First-principles data

Calculations on the (101) surface plane of Na2TiO3 [C2/c] with r²SCAN yield a surface energy of 0.57 J/m^2.